DFT results

ScAlN2 (Pna21), (010) surface, 13.7 Å film; r2SCAN+rVV10; electron affinity 1.8 eV
ordered In$_{0.5}$Al$_{0.5}$N(11-20) surface (P3m1), 6.6 Å film; r2SCAN; electron affinity 4.2 eV